[DD-RSH-CAM] ordered In0.5Al0.5P [No. 115], Au interstitial (Au_i) (remark: a lower state may be missing; a charge may not be stable; this method missed its lab check on levels): zero-phonon line (ZPL) for hole capture at q = 0 = 1.72 eV, Franck–Condon shift for hole capture at charge 0 = 0.53 eV, mean phonon energy of the q → q + 1 hole-capture transition with q = 0 = 21 meV, crossing-point barrier for nonradiative multiphonon hole capture by the center in charge state 0 = 0.67 eV, Eem (radiative h⁺ capture, initial charge 0) = 1.19 eV, full width at half maximum of the emission band at 300 K for hole capture at charge 0 = 0.40 eV
[r2SCAN ΔSCF] amorphous InGaZnO_x (In/Ga/Zn molar ratio 4/1/1), In atom (neighbours O at 2.07, 2.15, 2.18 and 2.19 Å; H at 1.82 Å; nearest metal Zn at 2.88 Å; 1.82 Å from the defect) at an O vacancy holding one H (charge -1; as H on metal; the missing O was bonded to 3 In; nearest metals In at 1.4 Å, In at 2.2 Å, In at 2.6 Å, In at 3.6 Å and Ga at 3.8 Å) (remark: not checked against measurements; a learned potential made the glass; metals trap two of the electrons, and in HSE06 such forms are almost never as stable as charge +1; includes a lasting rearrangement of the glass; without the cell's charged background, about 0.2 eV higher per unit of positive charge): In 3d binding energy relative to the average for indium in the defect-free film = -0.15 eV
[DD-PBE0 on HSE06 geometries] ordered Hf0.5Zr0.5O2 [No. 7], Al-N pair (Al_Hf–N_O), polar orthorhombic phase, Hf and Zr in alternate (001) planes, charge -1, spin 1/2, on the O site with 2 Hf and 1 Zr at a mean 2.11 Å, about C1 symmetry, nucleus: Al with 5 O at 1.91 to 2.06 Å and 1 N at 1.97 Å, part of the defect, 1.97 Å from the atom with the most spin (remark: this charge is never the stable one): ²⁷Al CQ = -5.93 MHz, Voronoi spin population of the atom = -0.003 electrons
[r2SCAN+rVV10] fluorinated wurtzite ZnO(10-10), with 11.9 F per nm², etch step *ZnF2 + HCl(g) → *ZnF2-Cl + H (on 1 O), where Cl is shared with Zn (HCl splitting its H-Cl bond), 1.34 nm² cell (remark: the surface is metastable, as it has a lower form; charges from the smooth valence density): net Bader charge on the atoms originating from the gas, with the products adsorbed = 0.03 e
[PBEsol on HSE06 geometries] Si3N4 on the polar planes of GaN, Si dangling bond (backed by three N) (charge +1; 4.9 Å into the amorphous Si3N4 from the interface at the N face (000-1) of GaN; nearest its centre are Si at 0.0 Å, N at 1.6 Å and N at 1.6 Å) in a stack (remark: atoms' shifts narrowly missed their lab check; one small model of the interface): Si 2p ΔBE due to the defect (initial state, single atom, r = 0.0 Å from the defect centre) = 1.68 eV, change in N 1s binding energy on introducing the defect (initial-state model, single atom, lower in value of 2 kinds of site 1.6 Å from the defect centre) = 1.08 eV, initial-state contribution to the defect-induced N 1s binding-energy shift ΔEB of an individual atom 1.6 Å from the defect center (algebraically higher of 2 distinct shifts at that distance) = 1.20 eV, N 1s ΔBE due to the defect (initial state, single atom, r = 1.7 Å from the defect centre) = 1.16 eV, Si 2p ΔBE due to the defect (initial state, single atom, r = 2.5 Å from the defect centre) = 0.80 eV, Si 2p ΔBE due to the defect (initial state, single atom, r = 2.7 Å from the defect centre) = 0.53 eV
[HSE06] β-silicon nitride, C-vacancy pair (C_Si–V_N), N site, CN = 3 (Si), d_avg = 1.73 Å, M = 0 μB (q = +3), 1 μB (q = +2) (remark: one charge is never the lowest (negative U); such energies were too low in their lab check): vertical emission energy for recombination of a conduction band electron with the defect in charge state +3 = 2.60 eV, vertical optical transition energy for hole ionization at q = +3 = 3.16 eV
[r²SCAN] B_i at the B20-CoSi(001)/Ru(0001) commensurate interface, solute coverage 1 atom per 0.96 nm², 5:15 coincidence cell, 11.6° rotation, Ru strained 2.5% and -1.4% (remark: this method missed its lab check; an idealized interface, with no sites tried inside the Ru; r2SCAN probably overstates its magnetism; the host has moments that may be an artifact; the interface was relaxed in a higher electronic state; the conductor would break within itself first): change in ideal work of separation per segregant atom, Rice-Wang thermodynamic model, segregant on the CoSi fracture surface (negative if embrittling) = 0.71 eV, change in ideal work of separation per unit area on solute segregation, solute remaining on the CoSi surface = 0.12 J m-2
[RPBE] Nb at the Σ5 (310)[001] symmetric tilt grain boundary in fcc Ir, one solute atom per 0.94 nm² (remark: only its sign in r2SCAN was checked against measurements): Rice-Wang strengthening energy per solute atom (positive = strengthening, negative = embrittling), solute in its most stable site on either fracture surface = 0.03 eV
[r2SCAN ΔSCF on r2SCAN+rVV10 geometries] clean amorphous Al2O3 surface, surface O atom (bonded to H and 2 Al; level with the adsorbate-free surface's top heavy atom) beside reacted EtSH (split into C2H5S (on Al) and H (on O)), θ = 0.90 nm⁻² (remark: its lab check passed, but had no case like this; one small patch, and a learned potential made the glass; other products may be lower): O 1s BE (vs. E_vac of the adsorbate-free surface, one-point calibration to experiment) = 538.82 eV, O 1s BE shift from the substrate signal = 1.95 eV, initial-state contribution to the substrate-referenced oxygen 1s binding-energy shift = 1.17 eV, O 1s core-level shift from the substrate line (final-state part only) = 0.78 eV
[PBEsol with a finer k-mesh on r2SCAN+rVV10 geometries] ferroelectric Pca2_1 Hf0.5Zr0.5O2(001) film sandwiched between Ti-terminated TiN(111) electrodes under short-circuit conditions, 8 cation planes thick, ordered alloy, rock-salt TiN strained to fit the film, abrupt single-domain model, polarization counted from cubic fluorite, with 1/2 O added and 1/2 H added for each outermost cation at its top interface, at the bottom electrode (remark: the same calculation in r2SCAN+rVV10 missed its lab check; includes any change in the interface's bonding): ΔφBn on switching P from pointing toward the electrode to pointing away from it = 0.49 eV
[RPBE//rev-vdW-DF2] *MoO2F2 → *MoO2F + *F on Mo(110) predosed with oxygen to 10.7 atoms nm⁻², supercell area of 1.12 nm² (remark: the layer has a lower arrangement that the search missed; the layer rearranges into a higher form than its reference, and a lower one may exist): Ea,app (from the gas-phase reactant) = -0.43 eV, ΔEa,app (covered − clean), with gas-phase reference states = 1.59 eV
[RPBE//rev-vdW-DF2] reaction Ru(dmpd)2* + O* → Ru(dmpd)* + CH3C(CH2)CHC(CH3)CH2O* on Ru(0001) precovered with 5.0 O per nm², 1.59 nm² cell, dmpd: 2,4-dimethylpentadienyl (remark: the barrier may be far too high, as the path may not begin at the reactant's lowest pose; the path may rise further; only an estimate, as no saddle converged): reaction barrier referenced to the separately adsorbed reactants = 0.80 eV
[RPBE on rescaled rev-vdW-DF2 geometries] P adsorbed on Al/Ru-terminated RuAl(110), phosphorus coverage of 1.3 nm⁻², most stable position (remark: the same calculation in rev-vdW-DF2 missed its lab check on pure metals): ΔE_P = E(P*) + (3/2) E(H2, gas) − E(*) − E(PH3, gas) = -1.71 eV
[HSE06] zinc telluride (ZnTe), P-vacancy pair (P_Te–V_Te), charge-state-specific ground-state geometry (remark: not checked against measurements): P_min (q = +1, EF at VBM), lowest principal value of the elastic dipole tensor Pij (P > 0 for expansion) = 1.5 eV, P2 (principal elastic dipole components ordered P1 ≤ P2 ≤ P3, positive = expansive), q = +1, EF = E_VBM = 1.5 eV, highest elastic dipole principal value for the defect with charge +1, Fermi level at the top of the valence band (expansion positive) = 2.7 eV
[harmonic transition-state theory on rev-vdW-DF2] Langmuir–Hinshelwood step SiH4* + F* → SiH3* + HF* on the (111) surface of Rh precovered with 11.9 F per nm², supercell area of 1.01 nm² (remark: this method missed its lab check on clean surfaces' barriers; an adsorbed state may be short-lived; a lower path, on which other bonds change too, may exist): log10 kb (s⁻¹ per site, unit coverages) at 300 °C = -9.2
[DD-r2SCAN] argutite (germania), Sc atom occupying a Ge lattice site (Sc_Ge), N↑ − N↓ equivalent to 1 μB at q = 0 and 0 μB at q = -1 (remark: the carrier changes its orbital on the way; such barriers missed their lab check, and real ones can be far lower): classical activation energy for electron capture at charge 0, from the CC diagram = 1.18 eV
[r²SCAN] MgAl2O4 spinel [Fd-3m], Hf on Mg's site: Bader charge of the Hf atom in charge state -1 = 1.50 e
[optB88-vdW//rev-vdW-DF2] elementary step CH2* + * → CH* + H* on Ni2Al3(10-11) with Al termination (remark: the same calculation in rev-vdW-DF2 missed its lab check): forward activation barrier from the adsorbed reactant = 1.27 eV
[HSE06//r2SCAN+rVV10] Ge(111), with one Cl on each top Ge atom, after adsorbing 21.7 O per nm², 1.25 nm² cell (remark: a rebuilt layer, which a real surface needn't reach; r2SCAN+rVV10 missed its lab check on level shifts): vacuum-level shift ΔE_vac from the unmodified surface, with the slab-interior potential as reference = -0.40 eV
[PBEsol] copper (Cu) [No. 225], random distribution of As on the Cu sublattice, c = 2.9/100 per lattice site: typical dNN(As–As) = 3.99 Å, typical distance d(As–Cu) to the closest Cu atom = 2.52 Å, typical dNN(Cu–Cu) = 2.50 Å
[PBE0-D3(BJ)//ωB97X-D3(BJ)] gas-phase complex formed between AlH(CH3)2 and HN(CH3)2 before protolysis releases H2 and leaves Al(N(CH3)2)(CH3)2, total electron spin 0 (remark: not checked against measurements): ΔH_298 with respect to the isolated reactants = -121.3 kJ mol⁻¹
[r2SCAN ΔSCF] amorphous InGaZnO4 (cooled at 3 K/ps), In atom (neighbours O at 2.02, 2.02, 2.07 and 2.16 Å; nearest metal Ga at 2.99 Å; 2.36 Å from the defect) at an O vacancy (charge +2; the missing O was bonded to 2 In, 1 Ga and 1 Zn; nearest metals Zn at 2.3 Å, Ga at 2.3 Å, In at 2.4 Å, In at 2.4 Å and Zn at 3.7 Å) (remark: not checked against measurements; a learned potential made the glass; without the cell's charged background, about 0.2 eV higher per unit of positive charge): In 3d binding energy relative to the average for indium in the defect-free film = 0.27 eV
[rev-vdW-DF2] bare rutile SnO2(110), ordered monolayer of the thiol C12H23F3S (R-SH → RS* + H*, R = 12,12,12-trifluorododecyl, H* on a surface anion), 3.11 molecules per nm², 2 per cell (remark: not checked against measurements; sensitive to the slab's thickness): ΔE_rxn per molecule (vs uncoated surface + gas, negative if favourable) = -2.74 eV, reaction energy per unit area relative to the uncoated surface and gas-phase molecules (negative = favorable) = -8.5 eV/nm²
[r2SCAN+rVV10] tetragonal (P42/nmc) ZrO2 with Al on 3.12% of the cation sites and H on 1.56% of the anion sites, stress-free, one quasi-random Zr31AlO63H cell (remark: not checked against measurements): minimum pseudocubic lattice parameter = 5.070 Å, intermediate pseudo-cubic cell parameter = 5.070 Å, longest edge of the pseudocubic cell = 5.191 Å